Simulation summary

BaO$_8$Sr$_3$ (Pmm2, no. 25) / PBEsol (remark: doubtful: the cell and its end members may not have kept one structure) / mixing enthalpy with respect to Pnma SrO$_2$ and Pnma BaO$_2$: 16.31 meV per atom